Calculated properties

reaction Mo(CO)5(PF3)(g) + e⁻ → Mo(CO)5⁺(g) + PF3(g) + 2e⁻ by B2GP-PLYP-D3(BJ)//ωB97X-D3(BJ) (remark: not checked against measurements) → thermodynamic energy threshold E_thr at 0 K 10.19 eV
gas-phase negative ion formation via e⁻ + BHBr → BH + Br⁻ by PBE0-D3(BJ)//ωB97X-D3(BJ) (remark: not checked against measurements) → thermodynamic energy threshold E_thr at 0 K 0.74 eV
gas-phase negative ion formation via e⁻ + WOI2 → WI2 + O⁻ by B2GP-PLYP-D3(BJ)//ωB97X-D3(BJ) (remark: not checked against measurements) → thermodynamic energy threshold E_thr at 0 K 6.53 eV
dissociative electron capture by BF(OH) in the gas phase giving BF + OH⁻ by r²SCAN-D4//ωB97X-D3(BJ) (remark: not checked against measurements) → thermodynamic energy threshold E_thr at 0 K 2.73 eV
GaCl2(OH2) + Cl⁺ + 2e⁻ channel in the electron ionization of gas-phase GaCl3(OH2) by r²SCAN-D4//ωB97X-D3(BJ) (remark: not checked against measurements) → thermodynamic energy threshold E_thr at 0 K 17.28 eV
gas-phase dissociative ionization e⁻ + n-C3F7OCF=CF2 → CF3CF2CFOCFCF2 + F⁺ + 2 e⁻, parent molecule: perfluoro(propyl vinyl ether) by B2GP-PLYP-D3(BJ)//ωB97X-D3(BJ) (remark: this method's mean absolute error is over its lab check's limit) → thermodynamic energy threshold E_thr at 0 K 22.41 eV
gas-phase negative ion formation via e⁻ + FeOBr → FeBr + O⁻ by CCSD(T)//ωB97X-D3(BJ) (remark: not checked against measurements; some of this molecule's thresholds have a large triples correction; a ground state's spin is unsure) → thermodynamic energy threshold E_thr at 0 K 3.44 eV
gas-phase dissociative ionization e⁻ + Ru(allyl)2(CO)2 → Ru(allyl)(CO)2 + allyl⁺ + 2 e⁻ by PBE0-D3(BJ)//ωB97X-D3(BJ) (remark: not checked against measurements) → thermodynamic energy threshold E_thr at 0 K 10.47 eV